Simulation summary

Formula	Symmetry	Case	Method	Result	experiment
CdZn3Se3Te	P3m1	(11-20) surface, 4.1 Å film	HSE06	computed lowest direct bandgap 3.479 eV	-
In5AlAs6	P31m	(10-10) surface, 6.4 Å film	N12-SX	computed lowest direct bandgap 1.917 eV	-
tetragonal Hg2 S1 Te2 Zn1(100) surface	I-4m2	8.7 Å film	HSEsol	computed lowest direct bandgap 1.275 eV	-
rhombohedral Sc2In3N5 (scandium indium nitride)	R3m	(11-20) facet, 3.5 Å film	HSE06	computed lowest direct bandgap 2.252 eV	-
monoclinic LiAuS2 (lithium gold sulfide)	C2/m	(100) facet, 10.1 Å film	SCAN	computed lowest direct bandgap 1.448 eV	-
ZnTa2O6	Imm2	-	HISS	computed lowest direct bandgap 5.323 eV; hole effective mass (harmonic mean over directions) 1.468 m0	ZnTa2O6 (Pbcn): band gap 4.36 eV
rhombohedral Cl2 Fr1 I1(11-20) surface	R-3m	9.5 Å film	HSE06	computed lowest direct bandgap 3.484 eV	-
rhombohedral Al1 Ga3 P3 Sb1(11-20) surface	R3m	4.0 Å film	HSE06	computed lowest direct bandgap 2.545 eV	-
trigonal BaMg2FeH8 (barium magnesium iron hydride)	P-3m1	-	r2SCAN	computed lowest direct bandgap 2.080 eV	-
Ga2AlN2As	Imm2	(100) surface, 3.4 Å film	HSE06	computed lowest direct bandgap 0.982 eV	-
tetragonal Cl2 F1 Rb1	P4/mmm	-	r2SCAN+rVV10	computed lowest direct bandgap 2.764 eV	-
monoclinic Cs2Tl3Cl5 (cesium thallium chloride)	C2/m	(010) facet, 6.8 Å film	r2SCAN	computed lowest direct bandgap 3.394 eV	-
monoclinic Al2O3 (aluminum oxide)	C2/c	(010) facet, 8.6 Å film	TASK	computed lowest direct bandgap 6.052 eV	bulk Al2O3 (sapphire, R-3c): band gap 9.0 eV
orthorhombic CaY2Se4 (calcium yttrium selenide)	Imma	(110) facet, 14.5 Å film	HSE06	computed lowest direct bandgap 2.372 eV	-
monoclinic Cd3 Mg2 S2 Se3(010) surface	Cm	4.2 Å film	HSE06	computed lowest direct bandgap 3.417 eV	-
rhombohedral La2ZnPtO6 (lanthanum zinc platinum oxide)	R-3	(11-20) facet, 8.5 Å film	HISS+SOC	computed lowest direct bandgap 2.969 eV	-
tetragonal NaMg2AlSe4 (sodium magnesium aluminum selenide)	I-42m	(100) facet, 9.4 Å film	HSE06	computed lowest direct bandgap 2.583 eV	-
CaCuSb	P63/mmc	(11-20) surface, 8.8 Å film	HSE06	computed lowest direct bandgap 1.462 eV	-
scheelite-type ZrGeO4(101) surface	-	8.8 Å film	HSE06	computed lowest direct bandgap 5.209 eV	-
tetragonal CdHg2S3 (cadmium mercury sulfide)	I-4m2	(100) facet, 8.3 Å film	r2SCAN	computed lowest direct bandgap 1.235 eV	-
tetragonal Al2 As1 Cu1 Se2(100) surface	I-4m2	3.9 Å film	HSE12	computed lowest direct bandgap 2.129 eV	-
triclinic Ba1 Si1 Te3(100) surface	P-1	5.6 Å film	HSE06	computed lowest direct bandgap 2.088 eV	-
trigonal Cd1 Cl6 Sb1 Tl1(11-20) surface	P312	10.2 Å film	TASK	computed lowest direct bandgap 4.286 eV	-
orthorhombic CdZn2Te3 (cadmium zinc telluride)	Imm2	-	HISS	computed lowest direct bandgap 2.212 eV; hole effective mass (harmonic mean over directions) 0.242 m0	-